Simulation summary

Crystal	Symmetry	Method	Volume per atom [Å³/atom]
CaP3	C2/m	r²SCAN+rVV10	20.0